An antimony atom occupying a tellurium lattice site (site 1 of 3) in ordered Cd<sub>0.2</sub>Zn<sub>0.8</sub>Se<sub>0.4</sub>Te<sub>0.6</sub> [Cm] (8.33% Sb) was studied in DFT (LDA), where its calculated widest gap in the density of states around E<sub>F</sub> equals 0.528 eV and its calculated energy gap between occupied and unoccupied states equals 0.000 eV.
Within HISS, ordered InGaS<sub>0.5</sub>Te<sub>2.5</sub> [Cm] (remark: doubtful) is found to have a calculated widest gap in the density of states around E<sub>F</sub> of 0.911 eV and a calculated energy gap between occupied and unoccupied states of 0.911 eV.
Within hybrid DFT (HSE06), ordered Cd<sub>0.625</sub>Zn<sub>0.375</sub>S<sub>0.875</sub>Se<sub>0.125</sub> [P3m1] is found to have a calculated widest gap in the density of states around E<sub>F</sub> of 1.710 eV and a calculated energy gap between occupied and unoccupied states of 1.710 eV.
Within TASK, Ag2HgSiS4 [I-42m] is found to have a calculated widest gap in the density of states around E<sub>F</sub> of 1.310 eV and a calculated energy gap between occupied and unoccupied states of 1.310 eV.
A neutral missing aluminum atom (site 4 of 4) in Al<sub>3</sub>P<sub>2</sub>As [P-4m2] (48-atom cell) was studied in hybrid DFT (HSE06), where its calculated widest gap in the density of states around E<sub>F</sub> equals 0.609 eV and its calculated energy gap between occupied and unoccupied states equals 0.000 eV.
Within DFT (r2SCAN), a neutral missing arsenic atom in AuAsO<sub>4</sub> [I-4] (48-atom cell) is found to have a calculated widest gap in the density of states around E<sub>F</sub> of 0.901 eV and a calculated energy gap between occupied and unoccupied states of 0.000 eV.
Within PBEsol+U, a silicon atom occupying an oxygen lattice site in 3R-CuYO<sub>2</sub> (1 in 14) is found to have a calculated widest gap in the density of states around E<sub>F</sub> of 0.659 eV and a calculated energy gap between occupied and unoccupied states of 0.659 eV. Experiment gives undoped CuYO2 (phase not stated) an optical gap of 3.5 eV.
Within hybrid DFT (HSE06), a neutral missing oxygen atom in RuScBa<sub>2</sub>O<sub>6</sub> [Fm-3m] (30-atom cell) (remark: not the ground state) is found to have a calculated widest gap in the density of states around E<sub>F</sub> of 0.846 eV, a calculated energy gap between occupied and unoccupied states of 0.000 eV, a net spin magnetization integrated over the cell of 9 μ_B and a largest local magnetic moment (spin contribution) of 2.467 μ_B.
Ga<sub>3</sub>In<sub>3</sub>S<sub>2</sub>Se<sub>4</sub> [P3m1] was studied in HSE06+D3(BJ), where its calculated widest gap in the density of states around E<sub>F</sub> equals 0.891 eV and its calculated energy gap between occupied and unoccupied states equals 0.891 eV.
A lead atom occupying a scandium lattice site (site 2 of 2) in ScYO<sub>3</sub> [R3] (1 in 8) was studied in hybrid DFT (HSE06), where its calculated widest gap in the density of states around E<sub>F</sub> equals 3.196 eV, its calculated energy gap between occupied and unoccupied states equals 1.293 eV, its net spin magnetization integrated over the cell equals 1 μ_B and its largest local magnetic moment (spin contribution) equals 0.187 μ_B. Experimentally, ScYO3 (phase not stated) has a band gap of 5.8 eV (film, co-sputtered on Ge).
Within hybrid DFT (HSE06), a bismuth atom occupying an arsenic lattice site in Mn<sub>2</sub>CaAs<sub>2</sub> [P-3m1] (1 in 12) is found to have a calculated widest gap in the density of states around E<sub>F</sub> of 0.935 eV, a calculated energy gap between occupied and unoccupied states of 0.935 eV, a net spin magnetization integrated over the cell of 0.000 μ_B and a largest local magnetic moment (spin contribution) of 4.492 μ_B.
A mercury atom occupying an indium lattice site (4-fold site) in ordered In<sub>1.5</sub>Al<sub>0.5</sub>Se<sub>3</sub> [Cm] (1 in 12) was studied in DD-RSH-CAM (remark: doubtful: the run may have ended in a false, metastable or unconverged electronic or spin state), where its calculated widest gap in the density of states around E<sub>F</sub> equals 0.932 eV and its calculated energy gap between occupied and unoccupied states equals 0.000 eV.